formula	space group	case	method	remark	result
Hf3CO2	Immm	+1% biaxial strain parallel to (001)	PBEsol	-	computed band gap 0.00 eV
Hf3Ag2AuZn6	Immm	-	SOGGA	-	volume per atom 15.8 A^3/atom
Co6Zn3Si2Ge	Cmmm	-	rMS-RPBEl	-	E_f -0.27 eV/atom
AlSbSe3	C2/m	-	PBEsol+D3	-	computed band gap 0.85 eV
KTlS	P21/m	-	revPBE0	without LO-TO splitting	ω_max(Γ) 200 cm-1
LaNiSb	F-43m	-	r²SCAN	-	volume per atom 23.9 A^3/atom
Pt3NbSe2Te6	P3m1	-	r2SCAN+rVV10+SOC	-	E_f -0.16 eV/atom
HfZrGe2O8	Cm	-	rev-vdW-DF2	-	m_h* (harmonic average over directions) 3.583 m0
La3Sb2Te	P-3m1	-	HSE12	-	computed band gap 0.00 eV
Zr2Au3	P4/nmm	-	MACE-MPA-0 (machine-learned potential)	-	lowest zone-center optical phonon frequency (negative if imaginary) 41.79 cm-1
InAl4SbAs4	Imm2	+1.5% biaxial strain in the (001) plane	r²SCAN	-	static ε_r 11.6
ordered Sn0.5Ge0.5S0.5Te0.5	Cm	-	r²SCAN	-	lowest zone-center optical phonon frequency (negative if imaginary) 23.87 cm-1